Computed values

H-terminated Si(100)-(2×1), one H per surface dimer atom, reaction Si-H* + HfCp2Cl2 → Si-Cl* + HfH(C5H5)2Cl (HfCp2Cl2 = dichlorobis(cyclopentadienyl)hafnium), cell footprint 1.18 nm² | HSE06-D3(BJ)//r²SCAN+rVV10 (remark: r2SCAN+rVV10 missed its lab check on barriers) | activation barrier (from the adsorbed state) 1.32 eV | transition-state energy (relative to the separated reactants) 0.57 eV
methylated a-SiO2 representing SiOCH, with surface densities of 2.8 nm⁻² for Si-CH3 and 1.4 nm⁻² for OH, reaction O-H* + SiMe2(tBu)(NMe2) → O-SiMe2(tBu)* + HNMe2 (SiMe2(tBu)(NMe2) = (tert-butyl)(dimethylamino)dimethylsilane), cell footprint 1.45 nm² | ωB97M-V//r²SCAN+rVV10 (remark: r2SCAN+rVV10 missed its lab check on barriers; one patch of a glass that a learned potential made; the slab may have a lower form) | activation barrier (from the adsorbed state) 0.50 eV | transition-state energy (relative to the separated reactants) -0.35 eV